formula  symmetry  functional  remark  energy relative to the P21/c structure [meV/atom]
tetragonal Ag2Te  I4/mmm  MACE-MPA-0 (machine-learned potential)  -  27.26
cubic HfO2  Fm-3m  PBE  doubtful: it includes the strain energy of another functional's geometry  80.33
orthorhombic FeTaO4  Cmmm  PET-OMat-S (machine-learned potential)  not the ground state  -3.25
orthorhombic HfSe2  Pca21  LAK  doubtful: it includes the strain energy of another functional's geometry  37.55
tetragonal ZrS2  I41/amd  r2SCAN  doubtful: it includes the strain energy of another functional's geometry  42.93
bridgmanite (MgSiO3)  Pnma  r2SCAN  -  200.9
β-NaFeO2-type ZnGeN2  -  revPBE  doubtful: it includes the strain energy of another functional's geometry  -60.45
WO3  P4/nmm  PBEsol  -  3.94
rutile-type ZrO2  P42/mnm  MACE-MPA-0 (machine-learned potential)  -  45.12
NbNO  C2/m  PBEsol  -  80.26
cubic TiO2  Fm-3m  MACE-MPA-0 (machine-learned potential)  -  192.1
cubic NaSb  F-43m  r2SCAN+D4  doubtful: it includes the strain energy of another functional's geometry  1046
orthorhombic HfZrO4  Cmmm  PBEsol  -  0.32
CuCl2  P4/mmm  LDA  doubtful: the reference from which the result counts may be unsound  306.7
orthorhombic TiVO4  Imm2  revTPSS  doubtful: it includes the strain energy of another functional's geometry  18.18
AsS  C2/c  r2SCAN+rVV10  doubtful: it includes the strain energy of another functional's geometry  3.02
hexagonal Ca2GeO4  P63mc  LAK  doubtful: it includes the strain energy of another functional's geometry  306.1
tetragonal Bi2O3  P-4b2  PBE+D3(BJ)  doubtful: it includes the strain energy of another functional's geometry  287.5
tetragonal Pb2SnTiO6  P4mm  AM05  doubtful: it includes the strain energy of another functional's geometry  -11.81